In experiments on K2TiO3 (Cmcm), the density is 3.1 g/cm³ (orthorhombic, 298 K). r2SCAN+rVV10 predicts that K₂TiO₃ (potassium metatitanate) (space group Cmcm, No. 63) has a mass per unit volume of 3.09 g/cm^3, an energy relative to competing phases of -61 meV per atom and an E_coh per atom of 5.25 eV atom⁻¹.
r2SCAN+rVV10 gives Mg3HfBe2B26 (space group P-1) a mass per unit volume of 3.48 g/cm^3, an energy relative to competing phases of 127 meV per atom and an E_coh per atom of 5.86 eV atom⁻¹.
r2SCAN gives TlV3O9 (space group C2/c) a mass per unit volume of 3.69 g/cm^3, an energy relative to competing phases of 10 meV per atom and an E_coh per atom of 5.36 eV atom⁻¹.
r2SCAN+rVV10 gives Ca₃Zn₃Te₂O₁₂ garnet a mass per unit volume of 5.16 g/cm^3, an energy relative to competing phases of -57 meV per atom and an E_coh per atom of 4.71 eV atom⁻¹.